crystal, case, method, remark, "EB(W 4f7/2) (EF = 0, calibrated to one experimental line) [eV]", XPS chemical shift of W 4f7/2 from the substrate component [eV]
clean W(110) surface, "surface W atom (bonded to 10 W, and to Nb and Cl of the adsorbate; level with the adsorbate-free surface's top heavy atom; one of 4 alike) beside reacted NbCl5 (split into Cl2Nb (on W) and 3 × Cl (on W)), adsorbed at an areal density of 0.88/nm²", RPBE ΔSCF on r2SCAN+rVV10 geometries, "its lab check passed, but had no case like this; other products may be lower", 31.20, -0.19